First-principles data

## H/Al(111) (single adatom)
r2SCAN+rVV10 results
shortest distance to an Al atom at the transition state of the lowest-barrier hop: 1.66 angstrom
elevation above the unadsorbed surface's outermost atom at the activated state of the easiest hop: 1.50 angstrom
magnitude of the adatom's Hirshfeld magnetic moment (spin only) at the easiest hop's transition state: 0.00 μB